Simulation summary

o-hafnium oxide in Pca2_1, No. 29, Hf-site Si adjacent to Hf-site Ti; hybrid DFT (HSE06); complex binding energy for (Si(Hf)-Ti(Hf))^• from Si(Hf)^• + Ti(Hf)^× (isolated defects minus complex) 0.36 eV; complex binding energy for (Si(Hf)-Ti(Hf))^× from Si(Hf)^× + Ti(Hf)^× (isolated defects minus complex) 0.47 eV; complex binding energy for (Si(Hf)-Ti(Hf))′ from Si(Hf)^× + Ti(Hf)′ (isolated defects minus complex) 0.30 eV; complex binding energy for (Si(Hf)-Ti(Hf))′′ from Si(Hf)′ + Ti(Hf)′ (isolated defects minus complex) 0.12 eV; complex binding energy for (Si(Hf)-Ti(Hf))′′′ from Si(Hf)′′ + Ti(Hf)′ (isolated defects minus complex) -0.03 eV
4H-silicon carbide, C-site S adjacent to H at an interstitial site; DFT (r2SCAN) (remark: S_C–H_i(+3) is lower with its parts further apart); complex binding energy for (S(C)-H(i))^••• from S(C)^•• + H(i)^• (isolated defects minus complex) -0.78 eV
alpha-quartz silica, Si-site Mg adjacent to H at an interstitial site; DFT (r2SCAN) (remark: Mg_Si–H_i(-3) is lower with its parts further apart; the host may rearrange around Mg_Si–H_i(-3); Mg_Si–H_i(-3) may not be converged); complex binding energy for (Mg(Si)-H(i))′′′ from Mg(Si)′′ + H(i)′ (isolated defects minus complex) -1.41 eV
HZO (HfZrO4) in Pc, No. 7, Hf-site Sr adjacent to Hf-site W, ordered alloy; DFT (r2SCAN) (remark: some electrons of Sr_Hf–W_Hf(-5) may be the host's own; Sr_Hf–W_Hf(-5) may not be converged; some electrons of W_Hf(-3) may be the host's own); complex binding energy for (Sr(Hf)-W(Hf))′′′′′ from Sr(Hf)′′ + W(Hf)′′′ (isolated defects minus complex) -0.41 eV
monoclinic ZrO2 in P21/c, Mg on Zr's site next to Sr on Zr's site; hybrid DFT (HSE06) (remark: the host may rearrange around Mg_Zr–Sr_Zr(0); the host may rearrange around Sr_Zr(0)); complex binding energy for neutral defects (isolated defects minus complex) 0.92 eV
corundum (alumina), Al-site C adjacent to Al-site Ti; PBE0; complex binding energy for (C(Al)-Ti(Al))^•• from C(Al)^• + Ti(Al)^• (isolated defects minus complex) 0.56 eV
cubic boron arsenide in F-43m, No. 216, As vacancy adjacent to a B vacancy; hybrid DFT (HSE06) (remark: v_As–v_B can rearrange into a lower defect; v_As(+1) can rearrange into a lower defect); complex binding energy for EF at the VBM (isolated defects minus complex) 1.88 eV
wurtzite gallium nitride in P6_3mc, No. 186, N-site C adjacent to a Ga vacancy; hybrid DFT (HSE06) (remark: C_N–v_Ga(+4) can rearrange into a lower defect; C_N–v_Ga can rearrange into a lower defect; the host may rearrange around C_N(+3)); complex binding energy for (C(N)-V(Ga))^•••• from C(N)^••• + V(Ga)^• (isolated defects minus complex) 6.10 eV